{"compound": "Ca2Pd3Ga4Ge", "space_group": "P-4m2", "method": "DFT-r2SCAN", "Ca 3d PDOS at EF (states/eV/Ca atom)": 0.37, "Pd 4d PDOS at EF (states/eV/Pd atom)": 0.23, "Ga 4s PDOS at EF (states/eV/Ga atom)": 0.065, "Ga 4p PDOS at EF (states/eV/Ga atom)": 0.47, "Ge 4s PDOS at EF (states/eV/Ge atom)": 0.050, "Ge 4p PDOS at EF (states/eV/Ge atom)": 0.24}
{"compound": "LaUZn2Sb2O2", "space_group": "P4mm", "method": "DFT-r2SCAN", "5p orbital population per Sb atom (occupied states)": 4.3, "centre of gravity of the occupied Sb 5p states with respect to the top of the valence band [eV]": -3.30, "2p orbital population per O atom (occupied states)": 4.7, "centre of gravity of the occupied O 2p states with respect to the top of the valence band [eV]": -5.29}
{"compound": "orthorhombic Ba2Pd", "space_group": "Pnnm", "method": "DFT-r2SCAN", "minimum Ba–Pd interatomic distance [Å]": 3.19}
{"compound": "YRhAs", "space_group": "P-62m", "method": "DFT-r2SCAN", "reflectance dip wavelength [nm]": 480, "reflectance at the local minimum of the reflection spectrum [%]": 40}